First-principles data

Compound; Case; Theory; Wiberg bond order from Ta to the ligand's sulfuryl O; Smallest Wiberg bond order among the Ta–OH bonds; Maximum Ta–OH Wiberg bond index; WBI for the Ta–O_water bond
aqueous [Ta(CH3O3S)(OH)4(H2O)]; "distorted octahedral, singlet, ligand bound by 1 sulfuryl O; ligand, in any protonation state: methanesulfonate"; ωB97M-V/SMD//B3LYP-D4 with no outer waters; 0.42; 0.89; 0.98; 0.29